Simulation summary

At the SG4 level, triclinic Li2ZnBr2I2 (P1) (+2% strain along [010], no Poisson relaxation) shows a theoretical VBM–CBM gap of 3.5 eV.
According to r2SCAN+D3(BJ), orthorhombic In5Ga3As8 (Pmm2) has a theoretical VBM–CBM gap of 0.2 eV.
According to HISS, tetragonal CoIn6 (P4/mmm) (uniaxially strained by +1% along [100]) has a theoretical VBM–CBM gap of 0.0 eV.
At the DFT-LDA level, tetragonal Y2CuO4 (I4/mmm) shows a theoretical VBM–CBM gap of 0.0 eV.